hexagonal Mn3SnGe2 [P6/mmm], Pb-on-Sn substitution (Pb_Sn), 1/6 substitution by LDA → DOS near E_F (about ±0.4 eV) 0.756 states/eV per atom, spin polarization near the Fermi level 1.08 %, cell spin magnetic moment 33.68 μB, max. atomic spin moment m_s 1.958 μB
orthorhombic Ga3PAs2 [C222_1], (110) surface, film thickness 5.3 Å by HSE06 → mean distance to the closest neighbouring atom 2.433 Å, minimum interatomic distance 2.297 Å
monoclinic ordered Sn0.5Ge0.5Se [P2_1/m], two-dimensional (2D) nanosheet, number of layers: 2 by vdW-DF-C09 → electron affinity χ 3.6 eV
tetragonal IrCo [I4_1/amd] by HISS → magnetization M 1.0 Bohr magnetons per atom
monoclinic Ag2In3 [C2/m], (100) surface, film thickness 4.5 Å by PBEsol → γ_surf 0.6 J/m²
rhombohedral Sc4Cu2ZnAl [R-3m], (11-20) surface, film thickness 4.6 Å by r2SCAN+rVV10 → calculated E_gap 0.0 eV
MnFe7 [I4/mmm], (100) surface, 3.9 Å film by PBEsol (remark: doubtful) → γ_surf 2.8 J/m²
tetragonal CsAgCl3 [I4/mmm], neutral C interstitial (C_i), 40-atom host supercell, chemical potentials taken from the elemental phases by PBEsol → formation energy E_f 3.3 eV
Pt2SSe3, neutral Pt-on-Se antisite (site 1 of 2) in a sheet, 24-atom cell by MS2 (remark: doubtful) → electron affinity χ 4.4 eV
cubic V7Ge [Pm-3], In-on-Ge substitution (In_Ge), 1/4 substitution by LDA → DOS near E_F (about ±0.4 eV) 1.121 states/eV per atom
tetragonal ZrTi2Fe3 [P4/mmm], (110) surface, film thickness 4.2 Å by BEEF-vdW (remark: doubtful) → WF 4.1 eV
triclinic Si5CGe4 [P1], Sb-on-Ge substitution (Sb_Ge) (site 4 of 4), 1/12 substitution by LDA (remark: doubtful: it includes the strain energy of another functional's geometry) → energy of substitution 1.0 eV
orthorhombic ScCoP [Pnma], (010) surface, film thickness 3.7 Å by PBEsol+DMFT → calculated E_gap 0.0 eV
tetragonal Zr2AgIn [I4/mmm], Mg-on-In substitution (Mg_In), 1/8 substitution by r2SCAN+rVV10 → energy of substitution 1.2 eV
CsSnSb [P63mc], (11-20) surface, 9.0 Å film by WC (remark: doubtful: it includes the strain energy of another functional's geometry) → γ_surf 0.4 J/m²
hexagonal ordered Hf0.5Zr0.5 [P-6m2], neutral Zr-site vacancy (V_Zr), +3% biaxial (0001) strain, 36-atom supercell, Hf-rich conditions by TPSS (remark: doubtful: it includes the strain energy of another functional's geometry) → formation energy E_f 2.5 eV